Simulation summary

| Compound | Symmetry | Method | Formation energy [eV per atom] |
|---|---|---|---|
| monoclinic KEu(NH2)4 | C2/c, monoclinic | DFT (r2SCAN) | -0.49 |
| Sr6Bi2SbP | P21/c | r2SCAN+rVV10 | -1.16 |